Computed values

| Crystal | Case | Functional | Shortest S_ads–Cu_surf bond distance [Å] | Largest S-C bond length change upon adsorption [Å] |
|---|---|---|---|---|
| thiophene adsorbed on bare Cu(111) | coverage 1.14 per nm², intact | r²SCAN+rVV10 | 2.42 | 0.022 |